Simulation summary

With SevenNet-l3i5 (machine-learned potential), we obtain for orthorhombic ScInAl2N4 (Imma) (Imma order with 46% unlike pairs) an energy relative to the P2/m order of 2.710 meV/atom.

Calculations on monoclinic Au3CuBi4 (P2/m) with LDA (VWN) yield a density of states within about 0.2 eV of the Fermi level of 0.407 states/eV per atom.

Calculations on tetragonal CoRh (P4/mmm) with RPBE yield a net moment of 0.94 μB/atom.

Calculations on trigonal MgGe2ZrO5 (P3m1) (+1.5% biaxial strain in the (0001) plane) with r2SCAN+rVV10 yield a volume of 15.3 Å³/atom.